Calculated properties

According to rev-vdW-DF2, solid Cr(C6H9)(C5H5)(CO)2 (C6H9 has SMILES C1=CCCC[CH-]1) (molecular crystal, space group P21/c, 4 formula units per primitive cell) has a mean Cr-C bond length of 2.125 Å, a shortest intermolecular C-H contact of 2.58 Å, a shortest intermolecular O-H contact of 2.42 Å, a shortest intermolecular H-H contact of 2.29 Å and a shortest intermolecular Cr-C contact of 4.36 Å.